DFT results

Q: What does LDA on r2SCAN+rVV10 geometries give for a free-standing (110) film of 8 cation layers cut from monoclinic (P21/c) Hf0.5Zr0.5O2 (Hf and Zr in alternate planes, with 3 NH3 taken up on each face per 38 Å² cell) (remark: not checked against measurements; some molecules are loosely bound and turn easily; sensitive to the arrangement of H)?
A: The absolute vacuum-level difference between the two surfaces is 0.04 eV.